Simulation summary

We ran DFT-r2SCAN on Cd2STe (space group I-42d) and found that its elastic stiffness c33 is 61.42 GPa, its elastic stiffness c44 is 23.25 GPa, its Poisson's ratio (Voigt–Reuss–Hill average) is 0.357, its speed of sound (longitudinal, polycrystalline) is 3.631 km s⁻¹, its polycrystalline shear wave velocity is 1.710 km s⁻¹ and its θD from the mean sound velocity is 184.5 K.
When a sheet of HgPtCl6 (space group C2/m) (2 layers) is calculated with DFT-r2SCAN, the EA is 5.41 eV.